Simulation summary

RbBi3S5 (Pnma) by r2SCAN+rVV10 -> theoretical minimum vertical band gap in the presence of SOC 1.36 eV
Cs2K2HgAs2 (R-3m) by r2SCAN+rVV10 -> theoretical minimum vertical band gap in the presence of SOC 1.02 eV
CuScTe$_{2}$ (C2/m, #12) by r2SCAN+rVV10 -> theoretical minimum vertical band gap in the presence of SOC 0.24 eV
K2Pa2O5F2 (I4/mmm) by DFT-r2SCAN -> theoretical minimum vertical band gap in the presence of SOC 2.78 eV
Cs$_{6}$Pb$_{2}$O$_{5}$ (P$\bar{1}$, #2) by r2SCAN+rVV10 -> theoretical minimum vertical band gap in the presence of SOC 2.75 eV
CsScGeTe$_{3}$ (P2$_{1}$/m, #11) by r2SCAN+rVV10 -> theoretical minimum vertical band gap in the presence of SOC 0.75 eV
bismuth oxide (Pbcn, #60) by DFT-r2SCAN -> theoretical minimum vertical band gap in the presence of SOC 2.39 eV [experiment: Bi2O3 (β, tetragonal, P-421c): band gap = 2.58 eV]
TlLaSe$_{2}$ (R$\bar{3}$m, #166) by r2SCAN+rVV10 -> theoretical minimum vertical band gap in the presence of SOC 2.32 eV
Mg4Sb2O9 (P-1) by DFT-r2SCAN -> theoretical minimum vertical band gap in the presence of SOC 3.25 eV
PdTeSe$_{3}$ (P$\bar{1}$, #2) by r2SCAN+rVV10 -> theoretical minimum vertical band gap in the presence of SOC 0.22 eV
Sr$_{4}$Ta$_{2}$O$_{9}$ (Pbcn, #60) by DFT-r2SCAN -> theoretical minimum vertical band gap in the presence of SOC 4.66 eV
BiInTa2O8 (P-1) by DFT-r2SCAN -> theoretical minimum vertical band gap in the presence of SOC 3.53 eV
HgSnGeO$_{5}$ (C2/c, #15) by DFT-r2SCAN -> theoretical minimum vertical band gap in the presence of SOC 1.86 eV
CdAu$_{2}$Br$_{8}$ (C2/c, #15) by r2SCAN+rVV10 -> theoretical minimum vertical band gap in the presence of SOC 1.20 eV
Rb$_{2}$UOS$_{3}$ (Immm, #71) by r2SCAN+rVV10 -> theoretical minimum vertical band gap in the presence of SOC 0.58 eV
Tl$_{5}$InCl$_{6}$ (C2/m, #12) by r2SCAN+rVV10 -> theoretical minimum vertical band gap in the presence of SOC 1.98 eV
CsSb(SO$_{4}$)F$_{2}$ (Pna2$_{1}$, #33) by DFT-r2SCAN -> theoretical minimum vertical band gap in the presence of SOC 5.34 eV
ordered MgI$_{0.5}$Br$_{1.5}$ (P$\bar{3}$m1, #164) by r2SCAN+rVV10 -> theoretical minimum vertical band gap in the presence of SOC 4.63 eV
Cs$_{2}$TlSc$_{3}$F$_{12}$ (R$\bar{3}$m, #166) by DFT-r2SCAN -> theoretical minimum vertical band gap in the presence of SOC 5.43 eV
K$_{2}$NaTlO$_{3}$ (P2$_{1}$/c, #14) by DFT-r2SCAN -> theoretical minimum vertical band gap in the presence of SOC 1.72 eV
(HBr)$_{2}$(HI) (Cmc2$_{1}$, #36) by r2SCAN+rVV10 -> theoretical minimum vertical band gap in the presence of SOC 3.82 eV
NaCaPaS$_{4}$ (Imma, #74) by r2SCAN+rVV10 -> theoretical minimum vertical band gap in the presence of SOC 1.73 eV
CsRbPtF6 (P-31c) by DFT-r2SCAN -> theoretical minimum vertical band gap in the presence of SOC 3.09 eV
Cs$_{2}$PbS$_{2}$ (P2$_{1}$/c, #14) by r2SCAN+rVV10 -> theoretical minimum vertical band gap in the presence of SOC 1.83 eV
Rb$_{3}$K$_{3}$PbBr$_{8}$ (R$\bar{3}$m, #166) by r2SCAN+rVV10 -> theoretical minimum vertical band gap in the presence of SOC 3.74 eV
CsTlCdBr4 (P21/m) by r2SCAN+rVV10 -> theoretical minimum vertical band gap in the presence of SOC 3.50 eV
BiAlO$_{3}$ (I4/mcm, #140) by DFT-r2SCAN -> theoretical minimum vertical band gap in the presence of SOC 1.72 eV
Hf2ON2 (P1) by DFT-r2SCAN -> theoretical minimum vertical band gap in the presence of SOC 2.50 eV
TlAg$_{2}$AlF$_{6}$ (R$\bar{3}$, #148) by DFT-r2SCAN -> theoretical minimum vertical band gap in the presence of SOC 3.04 eV
Ag$_{2}$PbCl$_{4}$ (C2/m, #12) by r2SCAN+rVV10 -> theoretical minimum vertical band gap in the presence of SOC 2.94 eV
RbCdSbI$_{6}$ (P312, #149) by r2SCAN+rVV10 -> theoretical minimum vertical band gap in the presence of SOC 2.25 eV
CeS$_{2}$I$_{2}$ (C2/m, #12) by r2SCAN+rVV10 -> theoretical minimum vertical band gap in the presence of SOC 0.78 eV